At the r2SCAN shifted to the HSE06 gap level, La₂O₂CN₂ (space group P6₃/mmc) shows a direct absorption onset at α = 1 μm⁻¹ of 5.26 eV, a theoretical absorption onset relative to the band gap of 0.22 eV, a direct absorption onset at α = 10 μm⁻¹ of 5.47 eV, an optical absorption coefficient for vertical transitions at a wavelength of 589 nm of 0.00 per μm and a theoretical maximum power conversion efficiency of a 0.5 μm thick solar cell from direct absorption of 0.0 %.
At the r²SCAN level, alpha-NiS (space group P6₃/mmc) shows a mean Bader basin volume V_Bader of Ni of 9.8 Å3 and a mean Bader basin volume V_Bader of S of 18.2 Å3.